DFT results

TcTl2Cl4F2 (C2/m) | r2SCAN+rVV10 | electron DOS mass mde 3.8 m₀ | effective DOS Nc (T = 300 K) 1.9e+20 per cm³ | energy distance to the next-lowest conduction band with the same spin orientation 0.59 eV | mh 5.1 m₀ | hole density-of-states effective mass 6.0 m₀ | NV (300 K) 3.7e+20 per cm³
Y2O2Se (I4/mmm) | r2SCAN | electron DOS mass mde 6.0 m₀ | effective DOS Nc (T = 300 K) 3.7e+20 per cm³ | splitting between the lowest and second-lowest conduction bands 1.48 eV | mh 0.64 m₀ | hole density-of-states effective mass 3.5 m₀ | NV (300 K) 1.7e+20 per cm³
NaAgMnI4 (I-4) | r2SCAN+U+rVV10 | electron DOS mass mde 0.19 m₀ | effective DOS Nc (T = 300 K) 2e+18 per cm³ | energy distance to the next-lowest conduction band with the same spin orientation 1.22 eV | energy of the opposite-spin conduction band minimum above the CBM 0.22 eV | mh 1.7 m₀ | hole density-of-states effective mass 2.2 m₀
Sr3Ge2As4 (C2/c) | r2SCAN+rVV10 | electron DOS mass mde 1.5 m₀ | effective DOS Nc (T = 300 K) 4.7e+19 per cm³ | splitting between the lowest and second-lowest conduction bands 0.21 eV | mh 0.43 m₀ | hole density-of-states effective mass 0.59 m₀ | NV (300 K) 1.1e+19 per cm³